DFT results

Pt₂SrSbGe (space group P4/nmm) was studied in PET-OMAD-S (machine-learned potential), where its enthalpy of formation equals -0.8 eV per atom.

MgBe2S3 (space group Cc) was studied in r²SCAN, where its enthalpy of formation equals -1.3 eV per atom.

Ga₂SeS (space group Cm) was studied in r2SCAN+D3(BJ), where its enthalpy of formation equals -0.7 eV per atom.

Within PET-OMat-S (machine-learned potential), LaAg4In (space group Cmmm) is found to have an enthalpy of formation of -0.2 eV per atom.